Simulation summary

tetragonal BeCd4Te5 (I-4), Se substituting for Te (Se_Te) (next to 4 Cd), 1 in 20 by DFT (r2SCAN) → a 10.01 Å, cell parameter along the c axis 6.372 Å, average distance from the dopant site to its 4 nearest neighbors 2.680 Å, ΔV_atom/V_atom -0.942 %
trigonal Tl2ZrF6 (P-3m1) by DFT (r2SCAN) → a 6.111 Å, cell parameter along the c axis 4.787 Å
Fe3Pt2, (001)-cut slab, about 9 Å thick ({100} on the underlying cubic axes) by DFT-PBEsol → a 2.661 Å, avg. NN distance r_NN 2.639 Å, vertical distance between the top and bottom atoms 7.475 Å
Be2Sn2PAs3 (C2), Pb substituting for Sn, 6.25% Pb by hybrid DFT (HSE06) → a 12.46 Å, length of lattice vector b 5.554 Å, cell parameter along the c axis 5.553 Å, average distance from the dopant site to its 4 nearest neighbors 2.655 Å, ΔV_atom/V_atom 0.274 %
tetragonal U2Ir2Sn (P4/mbm) by DFT-PBEsol → a 7.579 Å, cell parameter along the c axis 3.490 Å, density ρ 16.22 g/cm³, avg. NN distance r_NN 2.782 Å, shortest interatomic distance 2.739 Å
tetragonal Ag3Cu2 (P4/mmm) by DFT (r2SCAN) → a 2.851 Å, cell parameter along the c axis 18.40 Å
monoclinic FePS (P21/c), Os substituting for Fe (Os_Fe), 1 in 12 by DFT (r2SCAN) → a 5.524 Å, length of lattice vector b 5.519 Å, cell parameter along the c axis 5.574 Å, average distance from the dopant site to its 6 nearest neighbors 2.318 Å, ΔV_atom/V_atom 1.544 %
2H-BaNiO3 (P63/mmc), Be substituting for O, 1 in 18 by DFT (r2SCAN) → a 5.652 Å, cell parameter along the c axis 4.916 Å, average distance from the dopant site to its 2 nearest neighbors 1.418 Å, ΔV_atom/V_atom 2.685 %
Zr3Pd2Zn (P4mm), In substituting for Pd (13-fold site), 1 in 8 by DFT (r2SCAN) → a 3.273 Å, cell parameter along the c axis 10.56 Å, average distance from the dopant site to its 13 nearest neighbors 3.022 Å, ΔV_atom/V_atom 1.952 %
TiCoGe, (10-10)-cut slab, about 10 Å thick (on the ordered crystal's own axes) by DFT-PBEsol → a 3.967 Å, length of lattice vector b 5.962 Å, avg. NN distance r_NN 2.395 Å, vertical distance between the top and bottom atoms 9.234 Å
trigonal TaNb3VN5 (P3m1) by DFT (r2SCAN) → a 2.915 Å, cell parameter along the c axis 14.15 Å
RuPt9Pd2 (P4/mmm), Cu substituting for Pt (site 1 of 4), 1 in 18 by DFT (r2SCAN) → a 3.889 Å, cell parameter along the c axis 11.83 Å, average distance from the dopant site to its 12 nearest neighbors 2.715 Å, ΔV_atom/V_atom -0.865 %
rhombohedral Sc4Pd2AgIn (R-3m) by DFT (r2SCAN) → a 4.788 Å, cell parameter along the c axis 23.53 Å
Ba3Zn2P4 (C2/m) by DFT-PBEsol → a 16.35 Å, length of lattice vector b 4.312 Å, cell parameter along the c axis 6.941 Å, density ρ 4.942 g/cm³, avg. NN distance r_NN 2.654 Å, ∠(a, c) of the conventional cell 113.7 °
monoclinic Ca2WO5 (C2), Sc substituting for Ca (Sc_Ca), 1 in 8 by DFT (r2SCAN) → a 10.80 Å, length of lattice vector b 4.019 Å, cell parameter along the c axis 6.497 Å, average distance from the dopant site to its 5 nearest neighbors 2.091 Å, ΔV_atom/V_atom -2.977 %
cubic NiCd3 (Pm-3m) by DFT (r2SCAN) → a 4.131 Å, density ρ 9.328 g/cm³, avg. NN distance r_NN 2.921 Å, shortest interatomic distance 2.921 Å